Computed values

At the r2SCAN level, SrCaZnN2 (I4mm) shows a magnetic moment of 0.00 Bohr magnetons per atom.
According to r2SCAN, hexagonal C5 Sc2 V1 W2 (No. 187) has a magnetic moment of 0.00 Bohr magnetons per atom.
At the r2SCAN level, trigonal Ag1 Cl7 Ni2 (No. 147) shows a magnetic moment of 0.20 Bohr magnetons per atom.
At the r2SCAN level, orthorhombic Cs1 Mo1 Nb1 O6 (No. 46) shows a magnetic moment of 0.00 Bohr magnetons per atom.
According to r2SCAN, hexagonal B1 Ni1 Re3 (No. 194) has a magnetic moment of 0.00 Bohr magnetons per atom.
At the r2SCAN+rVV10 level, tetragonal Al1 Cl1 Cu2 S2 (No. 119) shows a magnetic moment of 0.00 Bohr magnetons per atom.
At the r2SCAN level, rhombohedral Ag33 In8 Sm7 (No. 160) (remark: 4f moments left out) shows a magnetic moment of 0.00 Bohr magnetons per atom.
At the r2SCAN level, LuThPt (Cmcm) shows a magnetic moment of 0.00 Bohr magnetons per atom.
At the r2SCAN+rVV10 level, triclinic O11 P2 V4 (No. 2) shows a magnetic moment of 0.00 Bohr magnetons per atom.
According to r2SCAN+rVV10, cubic Ca3 P1 Sb1 (No. 221) has a magnetic moment of 0.00 Bohr magnetons per atom.
According to optB86b-vdW, Pt3Te2Se4 (C2/m) has a magnetic moment of 0.00 Bohr magnetons per atom.
At the r2SCAN level, CsBaBiO4 (I4mm) shows a magnetic moment of 0.00 Bohr magnetons per atom.